Computed values

At the hybrid DFT (HSE06) level, Cl on O's site in amorphous In-Ga oxide (In:Ga = 1:5) (mean over sites) (remark: a learned potential made the glass; not checked against measurements; the sites that gave a value needn't be typical) shows a reaction energy for filling the oxygen vacancy with ½Cl₂ (charge state +2 → +1, Fermi level at the CBM, negative if favorable) of -2.17 eV.